Calculated properties

crystal, symmetry, case, theory, remark, magnetic moment [μ_B/atom]
VPt₂Te₆ (vanadium platinum telluride), P3̄m1, -, HSEsol, -, 0.2
Sc₂Ni₃MnGe₄ (scandium nickel manganese germanide), P4̄m2, at the lattice parameters of Y₂Ni₃MnGe₄, r2SCAN meta-GGA, doubtful, 0.4
Cr2BiTe6, P-31m, spins alternating (11-20) planes, DFT-LDA, -, 0.0
CoCrRhSe₄ (cobalt chromium rhodium selenide), Cm, -, DFT (PBEsol), -, 0.4
FeOBr, P2/c, -, B1WC, -, 0.0
Mn₅SeTe₄, I4̄m2, -, HSE06 hybrid DFT, not the ground state, 2.5
TaFe₂B₄ (tantalum iron boride), Immm, -, r2SCAN meta-GGA, -, 0.4
LaMnSiN, P4/nmm, -1.2% uniaxial strain along [001], DFT (PBEsol), -, 0.3